First-principles data

Formula	Case	Theory	Remark	Result
an antiparallel bilayer of GaS on H-MoTe2 in AbA AccA stacking	sites lettered from the bottom, anions in capitals, strained to a common lattice	HSE06-D3(BJ) on r2SCAN+rVV10 geometries	not checked against measurements; sensitive to the layer spacing, which this method didn't relax	energy relative to AbA BaaB stacking 118.52 meV per unit cell
an antiparallel bilayer of GaSe-type AlS on H-MoTe2 midway between AbA BaaB and AbA CbbC stacking	sites lettered from the bottom, anions in capitals, strained to a common lattice	DFT (LDA)	not checked against measurements	energy relative to AbA BaaB stacking 23.11 meV per unit cell; interlayer separation measured between the facing planes of atoms 3.399 Å; dipole potential step (upper vacuum relative to lower vacuum) 43.6 mV
bilayer of GaSe-type Ga2SSe (Se-Ga-Ga-S from the bottom) on H-MoTe2 in AbA CbbC stacking	stacking sequence read from the bottom up, capital letters denote anions, lattice-matched by strain	r2SCAN+rVV10	not checked against measurements	energy relative to AbA BaaB stacking 15.59 meV per unit cell; interlayer separation measured between the facing planes of atoms 3.522 Å; dipole potential step (upper vacuum relative to lower vacuum) -153.1 mV; interlayer shear phonon frequency with the layers treated as rigid 11.1 cm⁻¹; interlayer breathing mode frequency in the rigid-layer approximation 23.3 cm⁻¹; net number of electrons transferred per unit area from the lower layer to the upper layer -1.37 ×10¹² cm⁻²